Computed values

According to HSE06+rVV10 on r²SCAN+rVV10 geometries, a single Ag atom on unsupported graphene with a 5-7-7-5 Stone-Wales defect (remark: the same calculation in r2SCAN+rVV10 missed its lab check; the atom heals the defect) has an energy relative to the free atom (at the transition state for passing through) of 5.81 eV and an energy relative to an adatom on the pristine sheet (at the transition state for passing through) of 5.99 eV.
According to r²SCAN-D4//ωB97X-D3(BJ), gaseous GaMe2(NH3) (name: amminedimethylgallium) (remark: not checked against measurements) has a vertical ionization energy of 6.08 eV, an adiabatic ionization energy of 4.99 eV, a vertical electron affinity of 0.09 eV, an adiabatic electron affinity (the anion is in loosely held pieces) of 0.54 eV and an anion vertical detachment energy (the anion is in loosely held pieces) of 1.37 eV.